PET-OMAD-S+D3(BJ) (machine-learned potential) run on SrLuAuSTe2 [Cmcm] finished: G_Hill = 33.04 GPa, modulus of elasticity (Hill average) = 82.65 GPa, VRH Poisson's ratio = 0.251, aggregate compressional wave velocity VP = 3.437 km s⁻¹, polycrystalline transverse sound velocity = 1.982 km s⁻¹, Debye characteristic temperature from elastic data = 225.4 K
PET-MAD-S 1.6 (machine-learned potential) run on BaPH [R3m, #160] finished: G_Hill = 21.70 GPa, modulus of elasticity (Hill average) = 54.18 GPa, single-crystal elastic constant C11 = 67.19 GPa, single-crystal elastic constant C12 = 22.94 GPa, single-crystal elastic constant C13 = 23.45 GPa, single-crystal elastic constant C33 = 51.46 GPa
SevenNet-l3i5 (machine-learned potential) run on YInSe₂ [R3̄m, #166] finished: G_Hill = 10.59 GPa, modulus of elasticity (Hill average) = 28.34 GPa, single-crystal elastic constant C11 = 52.36 GPa, single-crystal elastic constant C12 = 17.74 GPa, single-crystal elastic constant C13 = 19.96 GPa, single-crystal elastic constant C33 = 42.63 GPa
PET-OMat-S (machine-learned potential) run on Pt₆MgAl [Fm3̄m, #225] finished: G_Hill = 68.00 GPa, modulus of elasticity (Hill average) = 181.9 GPa, ω_max(Γ) of the simulation cell = 280.1 cm^-1, energy relative to the composition-weighted average of Pt₃Al and Pt₃Mg in their I4/mcm forms = 1.863 meV/atom, VRH Poisson's ratio = 0.338, aggregate compressional wave velocity VP = 4.088 km s⁻¹
PET-OMAD-S (machine-learned potential) run on CaTlSbBr6 [P312] finished: G_Hill = 4.91 GPa, modulus of elasticity (Hill average) = 13.26 GPa, single-crystal elastic constant C11 = 26.59 GPa, single-crystal elastic constant C12 = 16.50 GPa, single-crystal elastic constant C13 = 10.88 GPa, single-crystal elastic constant C33 = 14.30 GPa
DFT-r2SCAN run on alpha-B [R3̄m, #166], at 10 GPa finished: G_Hill = 228.9 GPa, modulus of elasticity (Hill average) = 527.4 GPa, single-crystal elastic constant C11 = 539.2 GPa, single-crystal elastic constant C12 = 134.8 GPa, single-crystal elastic constant C13 = 59.62 GPa; vs measured: B (rhombohedral, R-3m) at ambient pressure: Young's modulus 441 GPa; B (β-rhombohedral (R-105), R-3m) at ambient pressure: shear modulus 203 GPa (sound velocity)
DFT-PBEsol run on Sr₂F₂ClBr [P4mm, #99] finished: G_Hill = 23.73 GPa, modulus of elasticity (Hill average) = 61.13 GPa, single-crystal elastic constant C11 = 88.53 GPa, single-crystal elastic constant C12 = 28.11 GPa, single-crystal elastic constant C13 = 37.95 GPa
PET-OMat-S (machine-learned potential) run on Ni3CuAl2 [P3m1] finished: G_Hill = 54.22 GPa, modulus of elasticity (Hill average) = 144.2 GPa, single-crystal elastic constant C11 = 199.5 GPa, single-crystal elastic constant C12 = 106.8 GPa, single-crystal elastic constant C13 = 99.34 GPa, single-crystal elastic constant C33 = 263.6 GPa